Simulation summary

When an O–vacancy defect pair (O_N–Vac_B) in c-boron nitride (charge +1, spin 3/2, about C3v symmetry, nucleus: N with 3 B at 1.53 Å, with the most spin, mean of 3 alike) is calculated with HSE06 (remark: a state with opposed spins is lower; not HSE06's ground state), the isotropic ¹⁴N hyperfine coupling a is 13.8 MHz, the axial ¹⁴N hyperfine coupling b (A∥ = a + 2b) is 13.1 MHz, the quadrupole coupling eQVzz/h of ¹⁴N is 3.49 MHz, the field-gradient asymmetry η is 0.00, the net spin on the atom (in its Voronoi cell) is 0.760 electrons and the net s spin on the atom (in its PAW sphere) is 0.024 electrons.
When a Zn–H defect pair (Zn_Al–H_i) in wurtzite aluminum nitride (space group P6_3mc, no. 186) (charge +1, spin 1/2, about Cs symmetry, nucleus: N with 3 Al at 1.90 to 1.94 Å and 1 Zn at 2.04 Å, with the most spin) is calculated with r2SCAN on HSE06 geometries (remark: in a test radical the isotropic part was over 25% off the all-electron value), the isotropic ¹⁴N hyperfine coupling a is 22.3 MHz and the axial ¹⁴N hyperfine coupling b (A∥ = a + 2b) is 19.4 MHz.
We ran r2SCAN on HSE06 geometries on Fe on Ga's site next to Sn on Ga's site in wurtzite GaN (space group P63mc) (charge 0, spin 2, about Cs symmetry, nucleus: N with 2 Ga at 1.92 Å, 1 Sn at 2.00 Å and 1 Fe at 2.10 Å, 2.1 Å from the atom with the most spin) (remark: in a test radical the isotropic part was over 25% off the all-electron value) and found that its isotropic ¹⁴N hyperfine coupling a is 5.38 MHz and its axial ¹⁴N hyperfine coupling b (A∥ = a + 2b) is 0.66 MHz.
We ran r2SCAN on HSE06 geometries on a C–Hf defect pair (C_Si–Hf_Si) in β-silicon nitride (space group P6_3/m, no. 176) (charge -1, spin 1/2, about Cs symmetry, nucleus: N with 1 C at 1.46 Å and 2 Si at 1.74 to 1.78 Å, 1.46 Å from the atom with the most spin, mean of 2 alike) (remark: in a test radical the isotropic part was over 25% off the all-electron value) and found that its isotropic ¹⁴N hyperfine coupling a is 4.07 MHz and its axial ¹⁴N hyperfine coupling b (A∥ = a + 2b) is 2.86 MHz.
When a N–N defect pair (N_O–N_O) in argutite (germanium dioxide) (charge +1, spin 1/2, about C1 symmetry, nucleus: N with 1 N at 1.44 Å and 2 Ge at 1.92 to 1.93 Å, part of the defect and with the most spin) is calculated with HSE06 (remark: this charge is never the stable one), the isotropic ¹⁴N hyperfine coupling a is 38.7 MHz, the axial ¹⁴N hyperfine coupling b (A∥ = a + 2b) is 37.4 MHz, the quadrupole coupling eQVzz/h of ¹⁴N is -4.50 MHz, the field-gradient asymmetry η is 0.44, the net spin on the atom (in its Voronoi cell) is 0.709 electrons and the net s spin on the atom (in its PAW sphere) is 0.023 electrons.
We ran r2SCAN on HSE06 geometries on Sc at the Si position in sinoite (disilicon dinitride oxide) (charge 0, spin 1/2, about C1 symmetry, nucleus: N with 3 Si at 1.72 to 1.73 Å, 2.76 Å from the atom with the most spin) (remark: in a test radical the isotropic part was over 25% off the all-electron value) and found that its isotropic ¹⁴N hyperfine coupling a is 2.46 MHz and its axial ¹⁴N hyperfine coupling b (A∥ = a + 2b) is 2.99 MHz.
We ran HSE06 on N on O's site next to N on O's site in InGaZnO4 (space group P2/m) (Ga and Zn ordered in rows, charge +1, spin 1/2, on the O site with 2 Ga and 2 Zn at a mean 1.99 Å and the O site with 2 Ga and 2 Zn at a mean 1.99 Å, about C2h symmetry, nucleus: N with 1 N at 1.39 Å, 1 Ga at 1.85 Å and 2 Zn at 2.27 to 2.29 Å, part of the defect and with the most spin, mean of 2 alike) and found that its isotropic ¹⁴N hyperfine coupling a is 16.7 MHz, its axial ¹⁴N hyperfine coupling b (A∥ = a + 2b) is 21.5 MHz, its net spin on the atom (in its Voronoi cell) is 0.414 electrons, its net s spin on the atom (in its PAW sphere) is 0.011 electrons and its net p spin on the atom (in its PAW sphere) is 0.272 electrons.
We ran HSE06 on an Al–N defect pair (Al_Si–N_O) in hafnium silicate (space group I4_1/amd, no. 141) (charge +3, spin 1/2, about C1 symmetry, nucleus: N with 1 O at 1.16 Å, part of the defect and with the most spin) and found that its isotropic ¹⁴N hyperfine coupling a is 20.5 MHz, its axial ¹⁴N hyperfine coupling b (A∥ = a + 2b) is 42.3 MHz, its quadrupole coupling eQVzz/h of ¹⁴N is 7.42 MHz, its field-gradient asymmetry η is 0.35, its net spin on the atom (in its Voronoi cell) is 0.707 electrons and its net s spin on the atom (in its PAW sphere) is 0.015 electrons.